* amorphous SiBCN (hydrogen content 8 at.%, cell composition Si₂₈B₂₄N₅₄C₈H₁₀), reaction Si-N + HBr → Si-Br + H-N of one molecule with one Si-N bond, for a single 1.78 Å bond selected for its low transition-state energy, attacked Si coordinated by 3 N and 1 C, leaving N by 3 Si at 107° and 119° to that bond: r²SCAN+rVV10 (remark: this method missed its lab check on reaction energies; the glass is a bond-switching model; other bonds change too; this glass's gap and easiest reactions may be those of defects; the molecule splits at another bond first; the attacked bond doesn't fully break) free energy of reaction (each gas at 1 bar, 25 °C) -0.04 eV, free energy of reaction (each gas at 1 bar, 400 °C) 0.55 eV, free energy of reaction (each gas at 1 bar, 900 °C) 1.30 eV
* cubic ordered AlSb₀.₇₅As₀.₂₅ (P-43m), Ca substitutional on Al (Ca(Al)), alloy with an ordered atomic arrangement: hybrid DFT (HSE06) (remark: not checked against measurements) highest stable charge 0.00 e, lowest stable charge -1 e
* Ga_1 on Ag(111): DFT (PBEsol) (remark: the same calculation in r2SCAN+rVV10 missed its lab check on metal adatoms) adsorption energy from the free atom (negative if bound) -2.602 eV
* clean β-Ga₂O₃(010), reaction NH3 → NH2* + H* (dissociative adsorption), surface cell area 1.37 nm²: ωB97M-V//r²SCAN+rVV10 (remark: r2SCAN+rVV10 missed its lab check on barriers) activation barrier (from the adsorbed state) 0.69 eV, transition-state energy (relative to the separated reactants) -1.27 eV, reverse barrier 1.31 eV